formula	functional	remark	electronic dielectric constant	static dielectric constant
amorphous Ti57Si29Ta14 oxide	r²SCAN+rVV10	a learned potential made the glass	3.94	15.3
amorphous Hf0.59Si0.41O1.15N0.567	r²SCAN+rVV10	a learned potential made the glass	4.25	14.6
amorphous Hf0.5Ba0.24Si0.18La0.08O0.824N0.597	r²SCAN+rVV10	a learned potential made the glass	4.60	18.6
amorphous Si47C30N17H6 (ρ = 2.497 g/cm³)	r²SCAN+rVV10	a learned potential made the glass	6.46	10.5
amorphous Si81Al19 oxide	r²SCAN+rVV10	a learned potential made the glass	2.20	4.18
amorphous Ge47Se30Te23	r²SCAN+rVV10	a learned potential made the glass	14.1	27.0
amorphous Al70Ta24Ti6 oxide	r²SCAN+rVV10	a learned potential made the glass	3.42	13.2
amorphous C53B28Si19 (ρ = 2.455 g/cm³)	r²SCAN+rVV10	a learned potential made the glass	10.0	13.2
amorphous Si0.6Al0.4O1.518N0.188	r²SCAN+rVV10	a learned potential made the glass	2.56	5.66
amorphous 63.9Ta2O5–27.9TiO2–8.2SiO2 (mol%)	r²SCAN+rVV10	a learned potential made the glass	4.27	19.5
amorphous Ge45Se55	r²SCAN+rVV10	a learned potential made the glass	9.64	18.8
amorphous 61SiO2–22Al2O3–17.1TiO2 (mol%)	r²SCAN+rVV10	a learned potential made the glass	2.66	6.32
amorphous 66.7Ta2O5–33.3PbO (mol%)	r²SCAN+rVV10	a learned potential made the glass	4.29	23.4
amorphous Ge26Se69Te5	r²SCAN+rVV10	a learned potential made the glass	6.37	8.23
amorphous 91SiO2–9BaO (mol%)	r²SCAN+rVV10	a learned potential made the glass	2.28	5.20
amorphous La50Hf40Bi10 oxide	r²SCAN+rVV10	a learned potential made the glass	4.39	23.8
amorphous 51.5In2O3–39.4SnO2–9.1WO3 (mol%)	r²SCAN+rVV10	a learned potential made the glass	4.43	16.0
a-Al0.73Ba0.22B0.05O0.6N0.53	r²SCAN+rVV10	a learned potential made the glass	3.60	10.8
amorphous 84.4ZnO–15.6Al2O3 (mol%)	r²SCAN+rVV10	a learned potential made the glass	3.55	12.2
amorphous Si0.69Zr0.24B0.07O1.196N0.513	r²SCAN+rVV10	a learned potential made the glass	3.27	8.11
amorphous Al0.86La0.08Y0.06O0.913N0.391	r²SCAN+rVV10	a learned potential made the glass	3.48	10.6
amorphous Ge23Se68Te9	r²SCAN+rVV10	a learned potential made the glass	6.89	9.10
amorphous Si0.58Al0.42O1.347N0.296	r²SCAN+rVV10	a learned potential made the glass	2.73	6.33
amorphous H48Si30C17N5 (ρ = 2.214 g/cm³)	r²SCAN+rVV10	a learned potential made the glass	4.97	7.81
amorphous 37Al2O3–34.2BaO–21.9SiO2–6.8SrO (mol%)	r²SCAN+rVV10	a learned potential made the glass	2.80	10.2
amorphous Hf51Ti49 oxide	r²SCAN+rVV10	a learned potential made the glass	5.04	25.0
amorphous La73Hf27 oxide	r²SCAN+rVV10	a learned potential made the glass	4.23	24.0
amorphous Ge38As21Se41	r²SCAN+rVV10	a learned potential made the glass	11.4	19.1
amorphous 77Al2O3–12Y2O3–11K2O (mol%)	r²SCAN+rVV10	a learned potential made the glass	2.79	8.43
amorphous 58ZrO2–23SiO2–19TiO2 (mol%)	r²SCAN+rVV10	a learned potential made the glass	4.17	17.6
amorphous Sn39Zn39Ga22 oxide	r²SCAN+rVV10	a learned potential made the glass	4.14	14.6
amorphous 59Ta2O5–41Bi2O3 (mol%)	r²SCAN+rVV10	a learned potential made the glass	4.77	27.0